DFT results

| Crystal | Space group | Case | Theory | Remark | Result |
|---|---|---|---|---|---|
| Ca2Pt4NiGe3 | P-4m2 | neutral Ca vacancy, 30-atom cell | LDA | - | density of states within about 0.4 eV of the Fermi level 0.633 states/eV per atom |
| germanium monoxide | Pmn21 | nanosheet, 2 layers thick | rVV10 | - | cleavage energy 0.44 J/m2 |
| Y2SiSe | R-3m | (11-20) surface, 8.1 Å film | r2SCAN | - | surface energy 1.30 J/m2 |
| NaMg2InSe4 | I-42m | (100) surface, 12.5 Å film | HSE06 | - | mean distance to the nearest neighbour 2.563 Å; distance between the film's outermost nuclei 12.45 Å; shortest distance between two atoms 2.441 Å |
| TaMo3C2N2 | P-6m2 | - | PBEsol | - | bulk modulus 367 GPa |
| Sr2ZnPBi | Cmc21 | (110) surface, 8.5 Å film | HSE06 | - | computed smallest direct gap 0.869 eV |
| ZrPtGe | Pnma | (010) surface, 7.9 Å film | v2-sregTM | - | density of states within about 0.2 eV of the Fermi level 0.670 states/eV per atom |
| Fe4Co3PtNi2 | Amm2 | (010) surface, 5.4 Å film | HISS | - | magnetic moment 2.05 μB/atom |
| Bi2S2Se | - | neutral vacancy on the Se sublattice (V_{Se}) in a sheet, 35 atoms per supercell, pure elements as reference | HSE06 | doubtful: it includes the strain energy of another functional's geometry | formation energy 2.14 eV |
| ordered In0.75Ga0.25Se | P-6m2 | P replacing Se (P_{Se}) (site 1 of 4), substitution level 1/24 | DSH | - | computed widest gap near the Fermi level 0.630 eV; largest spin moment on one atom 0.222 μB |
| AlS | Pnnm | - | r2SCAN | - | volume 23.1 Å³/atom |
| B2 PdAl | Pm-3m | Ge replacing Pd (Ge_{Pd}), substitution level 1/16 | SOGGA11 | - | density of states within about 0.4 eV of the Fermi level 0.310 states/eV per atom |
| Ta4Mo3(11-20) surface | R3m | film 11.3 angstroms in thickness | HSE06 | - | computed band gap 0.00 eV |
| copper(II) tetracyanoborate | C2/m | - | HSEsol | - | magnetic moment 0.05 μB/atom |
| YNi6Ge6(10-11) surface | P6/mmm | film 11.5 angstroms in thickness | HSE06 | doubtful: it includes the strain energy of another functional's geometry | surface energy 1.30 J/m2 |
| Y3Ag2Al | P4/mmm | - | r2SCAN | - | density of states within about 0.4 eV of the Fermi level 0.618 states/eV per atom |
| Hf2PdZnGe2 | Pmc21 | Au substituting for Zn, 1 in 4 | PBEsol | - | density of states within about 0.4 eV of the Fermi level 0.473 states/eV per atom |
| UPtSn(10-10) surface | P-62m | film 6.3 angstroms in thickness | PET-OMat-S (machine-learned potential) | - | surface energy 1.09 J/m2 |
| Mn2Fe3Al3 | Immm | - | r2SCAN | - | bulk modulus 222 GPa |
| AgCu2Cl4 | P-42m | Hg substituting for Cu, 1 in 8 | PBEsol | - | lattice constant a 5.264 Å; lattice constant c 5.887 Å; mean distance from the doped site to its 4 nearest neighbours 2.516 Å; change in volume per atom 3.062 % |
| ordered SnS0.2Se0.8 | C2/m | - | LDA | doubtful: it includes the strain energy of another functional's geometry | formation energy -0.50 eV/atom |
| Co5B2P | Fmmm | Fe replacing Co (Fe_{Co}) (4-fold site), substitution level 1/20 | r2SCAN | - | lattice constant a 7.681 Å; lattice constant b 7.685 Å; lattice constant c 9.922 Å; mean distance from the doped site to its 4 nearest neighbours 2.241 Å; change in volume per atom 0.294 % |
| Ru2NiGeSi2 | P4/mmm | (110) surface, 8.4 Å film | BEEF-vdW | - | density of states within about 0.2 eV of the Fermi level 0.478 states/eV per atom |
| MgCu6Si2 | P4/mmm | neutral vacancy on the Mg sublattice (V_{Mg}), 36 atoms per supercell, pure elements as reference | rev-vdW-DF2 | doubtful: it includes the strain energy of another functional's geometry | formation energy 1.67 eV |